Simulation summary

In-Ga-Zn oxide (amorphous, 1:2:1 metal atomic ratio), O atom (bonded to 1 In, 2 Ga and 1 Zn; to 1 In and 2 Ga without the defect; 3.94 Å from the defect) at an O vacancy (charge +2; the missing O was bonded to 3 In; nearest metals In at 2.3 Å, In at 2.5 Å, In at 2.7 Å, Ga at 3.3 Å and Ga at 3.9 Å) / LAK on r2SCAN geometries (remark: such values missed their lab check; a learned potential made the glass) / C_Q (e²qQ/h) of ¹⁷O -4.12 MHz
amorphous Ta₂O₅ film surface with an areal OH density of 4.7/nm², reaction O-H* + Si(nPr)(OMe)3 → O-Si(nPr)(OMe)2* + MeOH (Si(nPr)(OMe)3 = trimethoxy(propyl)silane), surface cell area 1.27 nm², p = 10 Pa / transition-state theory on rev-vdW-DF2//r2SCAN+rVV10 (remark: this method missed its lab check on sticking probabilities; one patch of a glass that a learned potential made; other bonds change too; the saddle may be that of another motion; the slab has a lower form) / base-10 logarithm of the per-site net rate in s⁻¹ at 150 °C, assuming no competing reactions -0.9 / base-10 logarithm of the per-site net rate in s⁻¹ at 250 °C, assuming no competing reactions -1.6 / base-10 logarithm of the per-site net rate in s⁻¹ at 350 °C, assuming no competing reactions -2.1 / base-10 logarithm of the per-site net rate in s⁻¹ at 450 °C, assuming no competing reactions -2.4
the gas-phase addition MoOCl4 + N2H4 → Mo(NH2NH)(OH)Cl4 / PW6B95-D3(BJ)//ωB97X-D3(BJ) (remark: not checked against measurements) / enthalpic barrier at 298 K from infinitely separated reactants along the singlet reaction path 37.9 kJ/mol
gaseous IrClBr2, name: dibromochloroiridium / ωB97X-D3(BJ) / harmonic vibrational frequency of mode 1 of 6 (ascending order) 69 cm-1 / harmonic vibrational frequency of mode 2 of 6 (ascending order) 84 cm-1 / harmonic vibrational frequency of mode 3 of 6 (ascending order) 98 cm-1 / harmonic vibrational frequency of mode 4 of 6 (ascending order) 286 cm-1 / harmonic vibrational frequency of mode 5 of 6 (ascending order) 295 cm-1 / harmonic vibrational frequency of mode 6 of 6 (ascending order) 415 cm-1
AlN(10-10), with one NH2 on each top Al and one H on each top N, reaction N-AlEt2* + N2H4 → N-AlEt(NHNH2)* + C2H6 (co-reactant's ligand exchange; following N-H* + AlEt3 → N-AlEt2* + C2H6; the grafted Al is bonded to one N and one NH2 of the surface), 0.93 nm² cell / ωB97M-V//r2SCAN+rVV10 (remark: r2SCAN+rVV10 missed its lab check on barriers) / ΔE‡ (from the adsorbed state) 1.65 eV / ETS − E(separated reactants) 1.12 eV / reverse reaction barrier relative to the adsorbed product state 2.18 eV
bare C54-TiSi2(001), C atom (in C2H6AlCl; bonded to 3 H and Al, and to Ti of the surface; one of 2 alike) of reacted AlMe2Cl (inserted into a surface bond), coverage 0.64 per nm² / r2SCAN ΔSCF on r2SCAN+rVV10 geometries (remark: not checked against measurements; the thin slab distorts; the surface is metastable, as it has a lower form; other products may be lower) / C 1s CLS (reference: C bonded to 3 H and Al in AlMe2Cl gas, WF of the adsorbate-free surface added) -2.13 eV / initial-state part of the C 1s shift (relative to C bonded to 3 H and Al in gaseous AlMe2Cl, after adding the adsorbate-free surface's work function) 0.51 eV / final-state (screening) part of the C 1s shift (relative to C bonded to 3 H and Al in gaseous AlMe2Cl, after adding the adsorbate-free surface's work function) -2.64 eV
gas-phase reaction Ta(CH2Ph)Cl4 → TaCl4 + CH2Ph / r2SCAN-D4//PBE0-D3(BJ) / DH_298 (bond dissociation enthalpy) 174.9 kJ/mol
bond scission of adsorbed SiH₂ that gives SiH* and H* on copper (111) / optB88-vdW//rev-vdW-DF2 (remark: not checked against measurements) / ΔE_rxn (species adsorbed separately) -0.01 eV
free pair of neutral nickel and xenon atoms, lowest potential curve found, separated-atom asymptote set to zero / scalar-relativistic PBE0 (remark: not checked against measurements) / interaction energy ΔE_int at 0.7 Å 704.3 eV / interaction energy ΔE_int at 0.8 Å 427.3 eV / interaction energy ΔE_int at 0.9 Å 258.3 eV / interaction energy ΔE_int at 1 Å 157.3 eV / interaction energy ΔE_int at 1.1 Å 97.61 eV / interaction energy ΔE_int at 1.2 Å 61.63 eV
(001)-(2×1) surface of Si, clean away from the reaction site, reaction Cl* + H* → HCl(g) (recombinative desorption) at facing atoms of two dimer rows (Si-Cl and Si-H), 2.36 nm² slab cell / rev-vdW-DF2//r2SCAN+rVV10 (remark: r2SCAN+rVV10 missed its lab check on barriers; a spin crossing wasn't calculated; a state with two lone dangling bonds may have a lower, spin-polarized form) / energy barrier 1.88 eV / reverse reaction barrier relative to the adsorbed product state 0.01 eV / overall activation energy, largest rise from any state to a later one, with desorption included 2.28 eV
splitting of the Ge-Ge bond by aqueous F⁻ in the Ge(GeH₃)₂F-GeH₃ cluster representing germanium, 3 additional explicit water molecules, 1 M etchant, associative mechanism / r2SCAN-D4/SMD//B3LYP-D4 (remark: this method missed its lab check; the change with temperature is unreliable; ωB97M-V's barriers for Ge and SiGe are far above those from measured etch rates) / log10 of the Eyring rate constant per bond (s⁻¹) at 80 °C and 1 M etchant -6.3
amorphous InGaZnO4 of low density (5.24 g/cm³), O atom (bonded to 3 In and 1 Zn; 3.51 Å from the defect) at an O vacancy (charge +2; the missing O was bonded to 2 Ga and 1 Zn; nearest metals Zn at 2.3 Å, Ga at 2.5 Å, Ga at 2.7 Å, In at 3.3 Å and Ga at 3.8 Å) / HSE06 on r2SCAN geometries (remark: such values missed their lab check; a learned potential made the glass; includes a lasting rearrangement of the glass) / C_Q (e²qQ/h) of ¹⁷O 4.32 MHz
gas-phase EI fragmentation pathway TaCl₂Br₂ + e⁻ → TaClBr₂ + Cl⁺ + 2e⁻ / ωB97M-V//ωB97X-D3(BJ) (remark: not checked against measurements; a ground state's spin is unsure) / 0 K thermochemical threshold energy 17.43 eV
gaseous Co(allyl)(CO), name: (allyl)(carbonyl)cobalt / PBE0-D3(BJ)//ωB97X-D3(BJ) (remark: not checked against measurements; not a one-electron transition, so may not be a spectrum's first strong band) / negative-ion vertical detachment energy 1.48 eV
gas-phase dissociative electron attachment e⁻ + ZrCp(NMe2)2 → Zr(NMe2)2⁻ + Cp / r2SCAN-D4//ωB97X-D3(BJ) (remark: not checked against measurements) / 0 K thermochemical threshold energy 3.95 eV
Ta [No. 229], sheared along [1-11] on (110), cell otherwise free to relax / r2SCAN (remark: the structure may change to another form before the highest stress) / strain perpendicular to the slip plane at a shear strain of 12.2% -0.3 % / strain perpendicular to the slip plane at a shear strain of 14% -0.4 % / strain perpendicular to the slip plane at a shear strain of 17.5% -0.1 % / strain perpendicular to the slip plane at a shear strain of 21% 0.6 % / strain perpendicular to the slip plane at a shear strain of 22.8% 0.9 % / strain perpendicular to the slip plane at a shear strain of 24.5% 1.4 %
bond scission of adsorbed CH₃Cl that gives CH₃* and Cl* on molybdenum (321) / rev-vdW-DF2 (remark: not checked against measurements) / ΔE_rxn (species adsorbed separately) -2.74 eV
gas-phase reaction TiCp(OtBu)3 → TiCp(OtBu)2 + OtBu / a collision-limit estimate on PBE0-D3(BJ) (remark: not checked against measurements) / common logarithm of an upper bound on the high-pressure-limit rate constant in s⁻¹ at 200 °C -16.4 / common logarithm of an upper bound on the high-pressure-limit rate constant in s⁻¹ at 300 °C -9.9 / common logarithm of an upper bound on the high-pressure-limit rate constant in s⁻¹ at 400 °C -5.4
threefold-coordinated Si with two C and one N neighbours and an unpaired dangling bond, near the nitrided SiO₂/4H-SiC(11-20) interface, 0.6 Å into the 4H-SiC from interface 1, total charge 0, reaction: Si-H → bare Si + H on a nearby anion / HSE06 + transition-state theory with a kT/h prefactor (remark: one path at one site in one model; the products have a lower arrangement; this method missed its lab check) / log10 of the ZPE-corrected reverse rate constant in s⁻¹ at 125 °C 5.5 / log10 of the ZPE-corrected reverse rate constant in s⁻¹ at 400 °C 8.8
gas-phase ion-pair formation e⁻ + ZnMe(hmds) → Zn(hmds)⁺ + CH3⁻ + e⁻, hmds: bis(trimethylsilyl)amido / r2SCAN-D4//ωB97X-D3(BJ) (remark: not checked against measurements) / 0 K thermochemical threshold energy 10.49 eV
hydroxylated wurtzite ZnO(0001), with 5.6 bridging OH per nm², surface Zn atom (bonded to 4 O; 1.3 Å below the adsorbate-free surface's top heavy atom; one of 2 alike) beside reacted HF (split into F (on Zn) and H (on O)), coverage 0.92 per nm² / HSE06 ΔSCF on r2SCAN+rVV10 geometries (remark: its lab check passed, but had no case like this; the slab has an unscreened polarization field; the slab's own field lowers the top's lines by roughly 0.2 eV against the substrate's; its calibration, in a metal, may not carry over; other products may be lower) / Zn 2p3/2 XPS peak position on a binding-energy scale zeroed at the adsorbate-free surface's vacuum level and calibrated with one measured line 1024.80 eV
gas-phase reaction GaH2(NEtMe) → GaH2(NHMe) + C2H4 / ωB97M(2)//PBE0-D3(BJ) (remark: not checked against measurements) / ΔH‡_298K for a single step 305.9 kJ/mol
the gas-phase protolysis Rh(C2H4)2Cp + CH3OH → Rh(C2H4)2(CH3O) + CpH / PW6B95-D3(BJ)//ωB97X-D3(BJ) (remark: the same calculation in ωB97M-V missed its lab check on activation energies; the saddle lies below the separated products) / enthalpic barrier at 298 K from infinitely separated reactants along the singlet reaction path 125.7 kJ/mol
β-Si₃N₄, Os-on-Si substitution (Os_Si), total spin moment of 2 μB in the +2 charge state and 1 μB in the +1 charge state / r2SCAN (remark: the spin is unsure; one charge would lose its carrier to a band) / configuration coordinate displacement ΔQ for the +2/+1 transition 0.76 amu^½ Å / largest atom displacement on changing charge state, +2/+1 0.04 angstrom